Calculated properties

* Ag solute at the Σ5(310)[001] STGB in bcc Mo, one solute atom per 0.78 nm²: GGA-PBEsol (remark: only its sign in r2SCAN was checked against measurements) effect of solute on work of separation, per solute atom, Rice-Wang (positive = cohesion-enhancing, negative = embrittling), ground-state solute site on either fracture surface -1.75 eV
* O at the Σ27 (115)[1-10] symmetric tilt grain boundary in fcc Cu, one solute atom per 1.00 nm²: RPBE (remark: only its sign in r2SCAN was checked against measurements) Rice-Wang ΔW_sep per solute, no solute migration to a better surface site after cleavage (< 0 embrittling) -1.29 eV